First-principles data

crystal; space group; method; result
O6Pb2TiZr; R3m, No. 160; PBE; relative energy E_rel (reference: Pmm2 structure) 6.23 meV/atom
Hf2N6NbTi3; Cm, No. 8; SevenNet-0 (machine-learned potential); bulk elastic modulus 277 GPa